Q: What does DFT-r2SCAN give for Y3Cu4Si4 (Immm)?
A: The magnetization M is 0.00 μ_B/atom.

Q: What does DFT-HSE06 give for Sm2MoO6 (samarium oxymolybdate) (#15) (remark: 4f moments left out)?
A: The magnetization M is 0.00 μ_B/atom.